DFT results

Q: What does HSE06 hybrid DFT give for Rb2CdF2I2 (space group I4/mmm)?
A: The electron band mass is 0.41 m₀.

Q: What does r2SCAN meta-GGA give for HfSnS2Se2 (space group Imm2)?
A: The electron band mass is 0.24 m₀.